Simulation summary

added hydrogen atom in amorphous W2N, avg. across cells by DFT-r2SCAN (remark: not checked against measurements; a learned potential made the glass) → zero-point correction to the activation energy of permeation (from H2 gas) 0.05 eV
added oxygen atom in amorphous W2N, avg. across cells by DFT-r2SCAN (remark: not checked against measurements; a cell of the glass isn't fully settled; one hop may have a higher saddle; a learned potential made the glass) → zero-point correction to the activation energy of permeation (from triplet O2 gas) 0.02 eV, zero-point correction to the activation energy of diffusion -0.02 eV